{"compound": "GdCuOSe", "space_group": "P4/nmm, tetragonal", "method": "r²SCAN", "stiffness matrix element C11 [GPa]": 185, "stiffness matrix element C12 [GPa]": 51.9, "stiffness matrix element C13 [GPa]": 59.0, "stiffness matrix element C33 [GPa]": 112, "stiffness matrix element C44 [GPa]": 27.6, "stiffness matrix element C66 [GPa]": 47.2}
{"compound": "TiTaC", "space_group": "C2/m, monoclinic", "method": "r²SCAN", "stiffness matrix element C46 [GPa]": -4.4}